Simulation summary

Q: What does r2SCAN meta-GGA give for HfVB$_4$ [#191]?
A: The minimum over directions of the r2SCAN phonon-limited resistivity ρ at room temperature is 7.95 uOhm cm, the r2SCAN electrical resistivity anisotropy ratio (max/min) is 1.46, the phonon-limited resistivity at 77 K from the Ziman formula (r2SCAN) is 0.56 uOhm cm, the phonon-limited (1/ρ)(dρ/dT) at room temperature from r2SCAN is 0.482 % per K, the τ$_{Drude}$ (300 K, r2SCAN) is 16.3 fs and the plasma energy ħω_p (r2SCAN) is 5.82 eV.

Q: What does r2SCAN meta-GGA give for CaCu5-type LaCu$_5$?
A: The minimum over directions of the r2SCAN phonon-limited resistivity ρ at room temperature is 14.48 uOhm cm, the r2SCAN electrical resistivity anisotropy ratio (max/min) is 2.28, the phonon-limited resistivity at 77 K from the Ziman formula (r2SCAN) is 4.52 uOhm cm, the phonon-limited (1/ρ)(dρ/dT) at room temperature from r2SCAN is 0.348 % per K, the τ$_{Drude}$ (300 K, r2SCAN) is 8.0 fs and the plasma energy ħω_p (r2SCAN) is 5.14 eV.